Simulation summary

compound; space group; method; average volume per atom [Å³ per atom]
Pb₅SSe₂Te₂; No. 107; r²SCAN; 31.6